Computed values

O1 Sc2 (No. 164), (11-20) slab, 4.8 Å film by PBEsol → work function φ 3.0 eV
Rh2ZnGe (Fm-3m), (110) surface, 8.4 Å film by HSE06 → density of electronic states g(E) within roughly 0.2 eV on either side of the Fermi level 0.319 states/eV per atom
InHS (P-1), As substituting for S, 1 in 8 by rVV10 → ΔE_sub 2.0 eV
ordered Ga0.5Al0.5P (No. 11), (001) slab, 12.9 Å film by r2SCAN+D4 → ionisation energy 5.2 eV
Ba1 Pb3 (No. 166) by r2SCAN → unit-cell parameter a 7.420 Å, c-axis length 25.80 Å, crystallographic density Dx 9.220 g cm⁻³, mean distance to the closest neighbouring atom 3.384 Å, minimum interatomic distance 3.189 Å; vs measured: a = 7.287, c = 25.77 Å (hR9), density = 9.62 g/cm³ (Mg3In type, single crystal, X-ray density, single-crystal X-ray diffraction)
Pd8GaTe2 (P-1) by rev-vdW-DF2 → computed VBM–CBM gap 0.0 eV
Ni2 Si2 Zr1 (No. 139), Co_Ni, 1 in 10 by HSE06 (remark: doubtful) → ΔE_sub 0.1 eV
Al1 In4 N6 Sc1 (No. 5), neutral V_In (site 3 of 4), 36-atom cell by r2SCAN → total magnetization of the cell 3 μB, largest local magnetic moment (spin contribution) 0.662 μB